PBEsol ΔSCF on r2SCAN+rVV10 geometries run on clean Si(100)-p(2×2) with buckled dimers, surface Si atom (bonded to H and 3 Si; 0.2 Å below the adsorbate-free surface's top heavy atom) beside reacted GeH4 (split into GeH3 (on Si) and H (on Si)), coverage 0.85 per nm² (remark: its lab check passed, but had no case like this; other products may be lower) finished: BE(Si 2p3/2) relative to E_vac of the surface prior to adsorption (single-line experimental calibration) = 104.26 eV, Si 2p3/2 CLS relative to the substrate component = -0.08 eV
HSE06 ΔSCF on r2SCAN+rVV10 geometries run on dried amorphous SiO2 surface with strained, exposed Si and a free OH density of 1.4 nm⁻², surface Si atom (bonded to 3 O, and to N of the adsorbate; 1.4 Å below the adsorbate-free surface's top heavy atom) beside reacted ZrCp(NMe2)3 (split into C9H17N2Zr (on O) and C2H6N (on Si)), coverage 0.69 per nm² (remark: its lab check passed, but had no case like this; one small patch, and a learned potential made the glass; the surface is metastable, as it has a lower form; other products may be lower) finished: BE(Si 2p3/2) relative to E_vac of the surface prior to adsorption (single-line experimental calibration) = 108.18 eV, Si 2p3/2 CLS relative to the substrate component = -0.67 eV
PBEsol ΔSCF on r2SCAN+rVV10 geometries run on clean β-Si3N4(0001) surface, surface Si atom (bonded to 3 N, and to Cl of the adsorbate; 0.2 Å below the adsorbate-free surface's top heavy atom) beside reacted SiMe3Cl (split into C3H8Si (on N and Si), H (on N) and Cl (on Si)), coverage 0.67 per nm² (remark: its lab check passed, but had no case like this; the surface is metastable, as it has a lower form; other products may be lower) finished: BE(Si 2p3/2) relative to E_vac of the surface prior to adsorption (single-line experimental calibration) = 107.47 eV, Si 2p3/2 CLS relative to the substrate component = 0.74 eV
PBEsol ΔSCF on r2SCAN+rVV10 geometries run on amorphous Al2O3 with 7.2 OH groups/nm², Si atom (in Cl2Si; bonded to 2 Cl, and to O and Al of the surface) of reacted SiCl2 (turned into Cl2HOSi (with OH from the slab, on Al)), coverage 0.90 per nm² (remark: its lab check passed, but had no case like this; one small patch, and a learned potential made the glass; the surface is metastable, as it has a lower form; other products may be lower) finished: BE(Si 2p3/2) relative to E_vac of the surface prior to adsorption (single-line experimental calibration) = 106.55 eV
PBEsol ΔSCF on r2SCAN+rVV10 geometries run on bare CoSi2(111), ending in a Si-Co-Si trilayer, surface Si atom (bonded to 3 Co and 2 Si, and to C and W of the adsorbate; 0.1 Å below the adsorbate-free surface's top heavy atom) beside intact adsorbed W(CO)6, coverage 0.91 per nm² (remark: its lab check passed, but had no case like this; partly dissociated, with a bond stretched by over 18%; at best metastable, as a reacted form is lower) finished: silicon 2p3/2 electron binding energy below the Fermi level after calibration against a single experimental peak = 99.52 eV, Si 2p3/2 CLS relative to the substrate component = -0.06 eV
RPBE ΔSCF on r2SCAN+rVV10 geometries run on pristine (010) facet of Pnma NiSi (smallest lattice constant b), surface Si atom (bonded to 4 Ni, and to O and Ru of the adsorbate; 0.2 Å above the adsorbate-free surface's top heavy atom) beside reacted RuO4 (split into O3Ru (on Ni and Si) and O (on Si)), coverage 0.89 per nm² (remark: its lab check passed, but had no case like this; the thin slab distorts; the surface is metastable, as it has a lower form; other products may be lower) finished: silicon 2p3/2 electron binding energy below the Fermi level after calibration against a single experimental peak = 99.71 eV, Si 2p3/2 CLS relative to the substrate component = 0.03 eV
PBEsol ΔSCF on r2SCAN+rVV10 geometries run on Ir(111) with one fcc-bound O atom per four top-layer Ir atoms (2×2 periodicity), Si atom (bonded to O and 3 Ir of the surface) of reacted SiH3 (split into Si (on Ir and O), OH (with O from the slab, with no bond to the surface) and 2 × H (on Ir)), coverage 0.98 per nm² (remark: its lab check passed, but had no case like this; other products may be lower) finished: silicon 2p3/2 electron binding energy below the Fermi level after calibration against a single experimental peak = 100.47 eV